Calculated properties

formula	space group	expt.	method	result
Pd2SBr2	I41/amd	-	r2SCAN+rVV10 shifted to the HSE06 gap	long-wavelength refractive index 2.46; high-frequency dielectric constant 6.07; RI at 589 nm 2.91; double refraction at long wavelengths 0.349; 589 nm birefringence 0.685; direct-transition absorption onset at α = 1 × 10⁴ cm⁻¹ 2.35 eV
monoclinic Cs₆IBr₅	#12	-	r2SCAN+rVV10 shifted to the HSE06 gap	long-wavelength refractive index 1.64; high-frequency dielectric constant 2.68; RI at 589 nm 1.66; double refraction at long wavelengths 0.000; 589 nm birefringence 0.000; constringence 35
monoclinic bismuth orthoborate	#13	-	r2SCAN shifted to the HSE06 gap+SOC	long-wavelength refractive index 2.14; high-frequency dielectric constant 4.57; RI at 589 nm 2.22; double refraction at long wavelengths 0.148; 589 nm birefringence 0.178; constringence 17
monoclinic MnScN₂	#12	-	r2SCAN shifted to the HSE06 gap	long-wavelength refractive index 3.10; high-frequency dielectric constant 9.62; RI at 589 nm 3.59; double refraction at long wavelengths 0.389; 589 nm birefringence 0.429; direct-transition absorption onset at α = 1 × 10⁴ cm⁻¹ 1.97 eV
triclinic C₁₆H₂₂N₈NiO₁₀	#2	-	r2SCAN+rVV10 shifted to the HSE06 gap	long-wavelength refractive index 1.73; high-frequency dielectric constant 2.99; RI at 589 nm 1.77; double refraction at long wavelengths 0.406; 589 nm birefringence 0.460; constringence 25
trigonal FrV₂SbO₈	#147	-	r2SCAN shifted to the HSE06 gap	long-wavelength refractive index 1.84; high-frequency dielectric constant 3.38; RI at 589 nm 1.88; double refraction at long wavelengths 0.084; 589 nm birefringence 0.090; constringence 28
Sr2AgZnF8	P-1	-	r2SCAN shifted to the HSE06 gap	long-wavelength refractive index 1.54; high-frequency dielectric constant 2.36; RI at 589 nm 1.55; double refraction at long wavelengths 0.106; 589 nm birefringence 0.122; constringence 38
rhombohedral CsRbPtH₂	#160	-	r2SCAN shifted to the HSE06 gap+SOC	long-wavelength refractive index 1.91; high-frequency dielectric constant 3.65; RI at 589 nm 2.04; double refraction at long wavelengths 0.111; 589 nm birefringence 0.184; constringence 7.9
monoclinic Rb₂CaCu₂Cl₆	#12	-	r2SCAN+rVV10 shifted to the HSE06 gap	long-wavelength refractive index 1.70; high-frequency dielectric constant 2.90; RI at 589 nm 1.73; double refraction at long wavelengths 0.031; 589 nm birefringence 0.030; constringence 34
monoclinic KSm(SO₄)₂·H₂O	#14	refractive index 1.578 (single crystal, at 591 nm, middle principal value, 298 K)	r2SCAN shifted to the HSE06 gap	long-wavelength refractive index 1.60; high-frequency dielectric constant 2.56; RI at 589 nm 1.61; double refraction at long wavelengths 0.037; 589 nm birefringence 0.039; constringence 75
monoclinic FeRuTe₄	#10	-	r2SCAN shifted to the HSE06 gap	long-wavelength refractive index 4.09; high-frequency dielectric constant 16.8; RI at 589 nm 4.97; double refraction at long wavelengths 0.503; 589 nm birefringence 0.579; direct-transition absorption onset at α = 1 × 10⁴ cm⁻¹ 1.54 eV
orthorhombic CrCmO₃	#62	-	r2SCAN+U shifted to the HSE06 gap	long-wavelength refractive index 2.22; high-frequency dielectric constant 4.94; RI at 589 nm 2.27; double refraction at long wavelengths 0.020; 589 nm birefringence 0.022; constringence 33
trigonal Sr₃Te₂S	#164	-	r2SCAN+rVV10 shifted to the HSE06 gap	long-wavelength refractive index 2.27; high-frequency dielectric constant 5.14; RI at 589 nm 2.41; double refraction at long wavelengths 0.012; 589 nm birefringence 0.007; direct-transition absorption onset at α = 1 × 10⁴ cm⁻¹ 3.13 eV
trigonal Cs₂LiAlH₆	#164	-	r2SCAN shifted to the HSE06 gap	long-wavelength refractive index 1.78; high-frequency dielectric constant 3.15; RI at 589 nm 1.82; double refraction at long wavelengths 0.004; 589 nm birefringence 0.004; constringence 25
orthorhombic dirhodium trioxide	#60	-	r2SCAN shifted to the HSE06 gap	long-wavelength refractive index 3.24; high-frequency dielectric constant 10.5; RI at 589 nm 3.63; double refraction at long wavelengths 0.257; 589 nm birefringence 0.360; direct-transition absorption onset at α = 1 × 10⁴ cm⁻¹ 2.59 eV
tetragonal La₂Cu₂O₂SeS	#99	-	r2SCAN shifted to the HSE06 gap	long-wavelength refractive index 2.51; high-frequency dielectric constant 6.31; RI at 589 nm 2.66; double refraction at long wavelengths 0.102; 589 nm birefringence 0.142; constringence 12
monoclinic K₅NaI₆	#12	-	r2SCAN shifted to the HSE06 gap+SOC	long-wavelength refractive index 1.74; high-frequency dielectric constant 3.04; RI at 589 nm 1.78; double refraction at long wavelengths 0.000; 589 nm birefringence 0.000; constringence 26
rhombohedral Cs₂NaAlH₆	#166	-	r2SCAN shifted to the HSE06 gap	long-wavelength refractive index 1.81; high-frequency dielectric constant 3.27; RI at 589 nm 1.86; double refraction at long wavelengths 0.011; 589 nm birefringence 0.012; constringence 24
CsMgAlF6	Imma	-	r2SCAN shifted to the HSE06 gap	long-wavelength refractive index 1.43; high-frequency dielectric constant 2.04; RI at 589 nm 1.43; double refraction at long wavelengths 0.003; 589 nm birefringence 0.003; constringence 110
rhombohedral Ac₂SnAt₂	#166	-	r2SCAN+rVV10 shifted to the HSE06 gap	long-wavelength refractive index 3.29; high-frequency dielectric constant 10.9; RI at 589 nm 2.96; double refraction at long wavelengths 0.661; 589 nm birefringence 0.535; direct-transition absorption onset at α = 1 × 10⁴ cm⁻¹ 0.83 eV
tetragonal C₁₂H₈CdN₂O₄S	#113	-	r2SCAN+rVV10 shifted to the HSE06 gap	long-wavelength refractive index 1.75; high-frequency dielectric constant 3.06; RI at 589 nm 1.81; double refraction at long wavelengths 0.402; 589 nm birefringence 0.485; constringence 16
triclinic C₁₆H₁₆N₂O₂S	#2	-	r2SCAN+rVV10 shifted to the HSE06 gap	long-wavelength refractive index 1.85; high-frequency dielectric constant 3.42; RI at 589 nm 1.93; double refraction at long wavelengths 0.440; 589 nm birefringence 0.531; constringence 13
monoclinic Re₂OCl₈	#12	-	r2SCAN+rVV10 shifted to the HSE06 gap	long-wavelength refractive index 2.50; high-frequency dielectric constant 6.24; double refraction at long wavelengths 0.669; 589 nm birefringence 1.131; direct-transition absorption onset at α = 1 × 10⁴ cm⁻¹ 1.24 eV; computed excess of the optical onset over the energy gap 0.03 eV
rhombohedral LiRhF₆	#148	-	r2SCAN shifted to the HSE06 gap	long-wavelength refractive index 1.94; high-frequency dielectric constant 3.76; RI at 589 nm 2.94; double refraction at long wavelengths 0.120; 589 nm birefringence 1.274; direct-transition absorption onset at α = 1 × 10⁴ cm⁻¹ 2.02 eV